{"formula": "monoclinic Ba2Cu2Cd2S5", "sg": "C2/m, No. 12", "case": "missing Cd atom", "xc": "r²SCAN with HSE06 band edges", "transition level above valence band (-1/-2) [eV]": 0.58, "transition level below conduction band (-1/-2) [eV]": 1.61}
{"formula": "monoclinic C9H5CrNO4", "sg": "P2_1/c, No. 14", "case": "missing N atom", "xc": "r²SCAN+rVV10 with HSE06 band edges", "transition level above valence band (0/-1) [eV]": 1.56, "transition level below conduction band (0/-1) [eV]": 1.14}
{"formula": "La2SiO5", "sg": "C2/c", "case": "interstitial H", "xc": "HSE06 hybrid DFT", "transition level above valence band (+1/-1) [eV]": 4.12, "transition level below conduction band (+1/-1) [eV]": 2.16}
{"formula": "KBiS2", "sg": "R-3m", "case": "Bi on K's site", "xc": "r²SCAN+rVV10 with HSE06 band edges", "remark": "further charges may be stable", "transition level above valence band (+2/+1) [eV]": 2.12, "transition level below conduction band (+2/+1) [eV]": 0.02, "transition level above valence band (+1/0) [eV]": 2.13, "transition level below conduction band (+1/0) [eV]": 0.00}